At the rev-vdW-DF2 level, ordered Zr₀.₆Ti₀.₄Se₂ [C2/m] shows an electronic density of states near the Fermi level (within about 0.4 eV) of 0.270 states/eV per atom.
According to hybrid DFT (HSE06), Al₈NiCoRh₆ [I4/mmm] (under biaxial strain of +3% in the (001) plane) has an electronic density of states near the Fermi level (within about 0.4 eV) of 0.253 states/eV per atom, a strain energy E_s of 28.17 meV atom⁻¹ and a mean in-plane stress (negative in compression) of 11.22 GPa.
At the DFT-LDA level, Pd2B [I4/mcm] shows an electronic density of states near the Fermi level (within about 0.4 eV) of 0.392 states/eV per atom.
According to DFT (r2SCAN), Ni₂UB₂C [I4/mmm] (+2.25% [110] uniaxial strain) has an electronic density of states near the Fermi level (within about 0.4 eV) of 0.770 states/eV per atom and a largest atomic spin magnetic moment of 1.779 Bohr magnetons.